Calculations on a defect pair of Al at the Zn position and interstitial H in zinc telluride (ZnTe) (charge 0, C3v symmetry, local vibrational mode: the 2nd highest of 3, a bend or wag of H across its bond to Al, 2-fold degenerate) with r²SCAN yield a vibrational frequency in the harmonic approximation of 717 cm⁻¹, an ω$_{harm}$ (64-site cell, 1 k-point) of 726 cm⁻¹ and a harmonic frequency with the defect's H replaced by D of 510 cm⁻¹.
Calculations on a defect pair of Sn at the Ga position and interstitial F in IGZO (InGaZnO$_{4}$) (P2/m) (ordered-cation model, N↑ − N↓ equivalent to 1 μB at q = +1 and 0 μB at q = 0) with r²SCAN (remark: one charge would lose its carrier to a band; from an extrapolated curve; such barriers missed their lab check, and real ones can be far lower) yield a Marcus barrier for conduction-band electron capture by the +1 charge state of 0.11 eV, a height of the crossing point above the initial-state minimum in the configuration coordinate diagram, hole capture at q = 0 of 0.37 eV and a Marcus hole-capture barrier, q = 0 of 0.39 eV.
Calculations on a surface O atom (bonded to Si, and to Si of the adsorbate; 0.3 Å below the adsorbate-free surface's top heavy atom) beside the adsorbed product of the step O-Si(OEt)3* + O3 → O-Si(OEt)2(OCHMe-OOOH)* (earlier: Si(OEt)4 binds at O-H and loses OEt as EtOH) on α-cristobalite SiO$_{2}$ (101) with silanol number α$_{OH}$ = 4.9 nm⁻² (single silanols) (θ = 0.61 nm⁻²) with HSE06 ΔSCF on r2SCAN+rVV10 geometries (remark: its lab check passed, but had no case like this; the product may have lower forms) yield a binding energy E$_{b}$ of the oxygen 1s level with respect to the vacuum level of the surface without adsorbates (calibrated to one measured line) of 538.20 eV and a XPS chemical shift of O 1s from the substrate component of 0.25 eV.
With r2SCAN+rVV10, we obtain for Sr+Ta co-substituted ZrO$_{2}$ with the tetragonal P42/nmc structure (cation-site fractions: 6.25% Sr, 12.5% Ta) (fully relaxed, single Zr$_{26}$Ta$_{4}$Sr$_{2}$O$_{64}$ SQS) (remark: the tetragonal cell is distorted, and is tetragonal only on average) a CN_eff(Ta) of 5.5, a mean bond distance of Ta to its bonded neighbours of 1.977 Å, a CN_eff(Zr) of 6.2, a mean bond distance of Zr to its bonded neighbours of 2.135 Å, a CN_eff(Sr) of 7.8 and a mean bond distance of Sr to its bonded neighbours of 2.444 Å.
With r2SCAN+rVV10, we obtain for an unsupported 8-cation-layer Hf$_{0.5}$Zr$_{0.5}$O$_{2}$ (100) slab cleaved from the tetragonal P42/nmc phase (3.6 x 3.6 x 5.2 Å reference cell for hkl, interleaved Hf and Zr planes, top and bottom surfaces each with 5 H$_{2}$O adsorbed per 37 Å² cell) (remark: not checked against measurements; it may have no barrier to the lower form; only metastable) a cation interlayer distance d_1,2, counted from the surface and averaged over the two sides of the slab of 1.678 Å, a cation interlayer distance d_2,3, counted from the surface and averaged over the two sides of the slab of 1.853 Å, a cation interlayer distance d_3,4, counted from the surface and averaged over the two sides of the slab of 1.752 Å and a cation interlayer distance d_4,5, counted from the surface and averaged over the two sides of the slab of 1.831 Å.
With DLPNO-CCSD(T)/CBS//B3LYP-D4 plus ωB97M-V/SMD solvation, we obtain for water-induced Si–O bond rupture in a low-κ organosilicate modeled as a Si(CH$_{3}$)(OH)$_{2}$-OH cluster in aqueous solution (associative mechanism, in pure water, 3 extra water molecules treated explicitly) (remark: this method missed its lab check) a free energy of the pre-reaction complex with respect to the isolated reactants at 25 °C of 13.3 kJ/mol, a relative Gibbs energy of the intermediate adduct (25 °C, separated reactants taken as zero) of 122.4 kJ/mol and a product-complex free energy at 25 °C, referenced to the free reactants of 13.3 kJ/mol.
Calculations on the reactant complex of the gas-phase ligand exchange AlF3 + Si(CH3)3(N(CH3)2) → Al(N(CH3)2)F2 + SiF(CH3)3 (multiplicity = 1) with ωB97X-D3(BJ) yield a d(Al–F) for the bond broken by the reaction of 1.67 Å, a MBO(Al–F) for the bond broken during the reaction of 1.01, a d(Si–N) for the bond broken by the reaction of 1.83 Å, a MBO(Si–N) for the bond broken during the reaction of 0.81, a d(Al–N) for the bond formed by the reaction of 1.97 Å and a Mayer bond order (MBO) of the Al–N bond created during the reaction of 0.61.
With HSE06, we obtain for a defect pair of Ca at the Hf position and N at the O position in baddeleyite-type hafnium dioxide (charge 0, spin 1/2, on the O site with 3 Hf at a mean 2.08 Å, about C1 symmetry, nucleus: O with 1 N at 1.37 Å, 2 Hf at 2.15 to 2.16 Å and 1 Ca at 2.37 Å, 1.37 Å from the atom with the most spin) a l = 1 component of the spin population in the atom's PAW sphere of 0.137 electrons.
Calculations on the reaction Rh(EtCp)(chd)* → Rh(cyclo[C(CHCH3)CHCHCHCH])(chd)* + H* on Rh(211) precovered with 7.3 CO per nm² (1.78 nm² cell, chd: 1,3-cyclohexadiene) with harmonic transition-state theory on r2SCAN+rVV10//rev-vdW-DF2 (remark: the same calculation in rev-vdW-DF2 missed its lab check on clean surfaces' barriers; the slab's lower magnetic state isn't used; may be too fast, as any rise to the separated fragments isn't counted) yield a log10 of the forward rate constant in s⁻¹ at 200 °C of 7.0, a log10 of the forward rate constant in s⁻¹ at 300 °C of 7.9, a log10 of the forward rate constant in s⁻¹ at 400 °C of 8.6 and a base-10 logarithm of the reaction probability per incident gas molecule at 300 °C, if not blocked by the layer of 0.0.
With r2SCAN ΔSCF on r2SCAN+rVV10 geometries, we obtain for a surface Pt atom (bonded to 9 Pt, and to W of the adsorbate; 0.1 Å above the adsorbate-free surface's top heavy atom; Pt-Pt 2.71 to 2.93 Å, Pt-adsorbate W 2.65 Å; one of 2 alike) beside the adsorbed product of the step W(CO)5* → W(CO)4* + CO* (earlier: W(CO)6 dissociates at its bond to CO) on adsorbate-free Pt(111) (θ = 0.94 nm⁻²) (remark: its lab check passed, but had no case like this; the program warned about the relaxation's electronic state; the product may have lower forms) a Pt 4f7/2 core-level binding energy relative to E$_{F}$ (calibrated against one experimental peak) of 71.33 eV, a XPS chemical shift of Pt 4f7/2 from the substrate component of 0.27 eV, a Pt 4f7/2 initial-state shift vs. the substrate line of 0.01 eV and a final-state (screening) contribution to the Pt 4f7/2 binding energy shift from the substrate line of 0.26 eV.
Calculations on interstitial B in indium(III) arsenide (InAs) (charge state +1, free-carrier scattering neglected) with HSE06 (partly with r2SCAN force constants) + T-matrix and Boltzmann transport (remark: the same calculation in r2SCAN missed its lab check on dopants that give free carriers; the defect's scattering is probably a little low; from a small supercell, whose images affect the defect strongly) yield a defect concentration n$_{d}$ that lowers κ$_{L}$ by 10% at 300 K of 2.4e+18 cm^-3 and a defect concentration n$_{d}$ that lowers κ$_{L}$ by 50% at 300 K of 6.1e+19 cm^-3.
Calculations on the NH$_{3}$-assisted aqueous-phase reaction GeH(OH)$_{2}$-GeH$_{3}$ + H2O (Ge–Ge cleavage, Ge cluster model) (3 additional explicit water molecules, 1 M etchant, associative mechanism) with r2SCAN-D4/SMD//B3LYP-D4 (remark: this method missed its lab check; ωB97M-V's barriers for Ge and SiGe are far above those from measured etch rates) yield a ΔG‡ at 25 °C (maximum rise in G from the reactants or any prior minimum) of 92.7 kJ/mol and a log10 of the reaction rate per bond in 1/s from the Eyring equation at 25 °C with 1 M etchant of -3.4.
Calculations on c-[CCHCHCH(O)CHCH]* + O* → c-[CCCHCH(O)CHCH]* + OH* on Ir(100) with harmonic transition-state theory on optB88-vdW//rev-vdW-DF2 (remark: the same calculation in rev-vdW-DF2 missed its lab check on barriers; the barrier may be too low, as DFT didn't follow the whole path) yield a lg(k$_{f}$/s⁻¹) at 200 °C, site-normalised, unit coverages of -0.3, a lg(k$_{f}$/s⁻¹) at 300 °C, site-normalised, unit coverages of 2.0, a lg(k$_{f}$/s⁻¹) at 400 °C, site-normalised, unit coverages of 3.6 and a log10 k$_{b}$ (s⁻¹ per site, unit coverages) at 300 °C of 1.5.
Calculations on a Ge atom (bonded to 4 O, and to Cu of the surface) of intact adsorbed Ge(OMe)4 on adsorbate-free Cu(111) (θ = 1.14 nm⁻²) with PBEsol ΔSCF on r2SCAN+rVV10 geometries (remark: not checked against measurements; a 3p hole stands in for the 3d one; at best metastable, as a reacted form is lower) yield a core-level Ge 3d5/2 binding-energy shift (relative to Ge bonded to 4 O in gaseous Ge(OMe)4, after adding the adsorbate-free surface's work function) of -2.69 eV.
With PBEsol on r2SCAN geometries, we obtain for Be migration by the vacancy mechanism in Ti3SiC2 (P63/mmc) (on Si's site, paired with a vacancy of Si) (remark: the same calculation in r2SCAN missed its lab check; diffusion in real samples may be far faster) an E$_{a}$ for diffusion, equilibrium c$_{v}$, vs. bulk Si of 3.34 eV.
Calculations on the reaction Si-N + H2 → Si-H + H-N of one molecule with one Si-N bond in amorphous Hf2Si2O5N2 (at one 1.74 Å bond picked as typical, with the attacked Si bonded to 1 O and 3 N, and the leaving N to 2 Si and 1 Hf at angles of 91° and 138° to the bond) with r2SCAN+rVV10 (remark: not checked against measurements; a learned potential made the glass; the search is unsure in glasses with a metal) yield a pre-reaction complex (PRC) formation energy from the free gas molecule and the empty glass host of -0.23 eV.
With HSE06, we obtain for Si_db + S (site back-bonded to three Si) near the interface of a HfO$_{2}$ film on a Si(001) substrate (top interface HfO$_{2}$/Si(001), no. 1, 0.6 Å on the Si side) (remark: one site in one model; the site was built around H, so may be tight; a lower structure may be missing; the passivant also bonds to other atoms; a nearby site is lower; a lower state of another sort isn't counted; its depth differs with its charge; not checked against measurements) a binding energy of S relative to a free S atom (positive if bound), charge state -1 before and after binding of 3.53 eV.
With r²SCAN, we obtain for one additional N atom incorporated in an amorphous Al$_{60}$Ti$_{40}$ matrix (in one cell, at the highest saddle of the easiest endless path, with nearby atoms Al 1.90, Al 1.95, Ti 1.95, Ti 2.18 Å away) (remark: a learned potential made the glass; no mode is imaginary here, as the unstable one also moves the host) a N vib. freq. (lowest of 3, fixed host) of 132 cm⁻¹, a second-highest of the three vibrational frequencies of N in the frozen host of 447 cm⁻¹ and a vibrational frequency ν$_{max}$ of N (highest of 3 modes, fixed host) of 572 cm⁻¹.
Calculations on a defect pair of As at the Si position and Cl at the C position in 4H-silicon carbide (4H polytype, charge +1, spin 1/2, on the hexagonal site of C and the hexagonal site of Si, about Cs symmetry, nucleus: Si with 4 C at 1.88 to 1.90 Å, 2.65 Å from the atom with the most spin, mean of 2 alike) with HSE06 (remark: the isotropic part lacks core polarization) yield an isotropic hyperfine interaction with the ²⁹Si nucleus of -25.9 MHz and an anisotropic part b of the silicon-29 hyperfine interaction (where A∥ = a + 2b) of -1.18 MHz.
With RPBE + transition-state theory with a kT/h prefactor, we obtain for a Si dangling bond backed by three C near the nitrided SiO$_{2}$/4H-SiC interface on the polar faces (0.7 Å into the 4H-SiC from interface 1, the Si face, (0001), of 4H-SiC against nitrided SiO2, total charge 0, reaction: Si-H + HCl → Si-Cl + H2) (remark: one path at one site in one model; the products have a lower arrangement; not checked against measurements) a log10 of the reverse-reaction rate per second with zero-point vibrational energy correction, 125 °C of 0.2 and a log10 of the reverse-reaction rate per second with zero-point vibrational energy correction, 400 °C of 5.6.
With ωB97M-V//r2SCAN+rVV10, we obtain for the ligand transfer F* + TiCl4 → Cl* + TiFCl3, which hands Cl to a top Zr atom (originally bonded to 5 F and 3 O; already with 2 Cl in place of as many F) on m-ZrO$_{2}$($\bar{1}$11) fluorinated to 18.0 F per nm² (1.33 nm² supercell) (remark: not checked against measurements; other bonds change too; the starting surface has a lower form; the surface is metastable, as it has a lower form) an adsorption energy of the reactant in the initial state, negative when bound of -1.21 eV.
Calculations on substitutional O in diamond (carbon) (net magnetization 1 μB (q = -1), 0 μB (q = -2)) with HSE06 yield an offset ΔQ of the potential energy curve minima for charge states -1 and -2 of 0.47 amu^½ Å and a largest shift in atomic position between the relaxed -1 and -2 charge states of 0.10 Å.
With HSE06 on r2SCAN geometries, we obtain for an In atom (bonded to 5 O and 1 H; to 5 O without the defect; 2.24 Å from the defect) at an O vacancy holding one H (charge +1; as H on metal; the missing O was bonded to 2 In, 1 Ga and 1 Zn; nearest metals Ga at 1.8 Å, Zn at 2.1 Å, In at 2.2 Å, In at 2.5 Å and In at 3.4 Å) in a-InGaZnO (In:Ga:Zn = 3:2:1) (remark: such values missed their lab check, which had only other elements; a learned potential made the glass) a quadrupole coupling constant C_Q of ¹¹⁵In of -247 MHz.
With GGA-PBEsol, we obtain for randomly placed Zn atoms on Al sites in NiAl (Pm-3m) (11.8 per 100 lattice sites, or 24% of the Al sites) a typical d$_{NN}$(Zn–Zn) of 2.84 Å, a typical separation of Zn from its nearest Al neighbour of 2.84 Å, a typical separation of Zn from its nearest Ni neighbour of 2.48 Å, a typical d$_{NN}$(Al–Al) of 2.85 Å, a typical separation of Al from its nearest Ni neighbour of 2.45 Å and a typical d$_{NN}$(Ni–Ni) of 2.82 Å.